Simulation summary

TaVGe4 (C2/m, No. 12) (at 10 GPa) was studied in PET-MAD-S 1.6 (machine-learned potential), where its V/N equals 14.3 Å3/atom.

Within DFT (PBEsol), orthorhombic barium indate (-1% (001) biaxial strain) (remark: doubtful) is found to have a static dielectric constant ε0 of 14.9.

Zn2CdMgS4 (P-42m, No. 111) (-2% (001) biaxial strain) was studied in DFT-LDA, where its frequency of the lowest Γ-point optical mode (negative values denote imaginary frequencies) equals 61.67 1/cm.

PtHfO4 (I4_1md, No. 109) was studied in DFT (PBEsol), where its V/N equals 11.7 Å3/atom.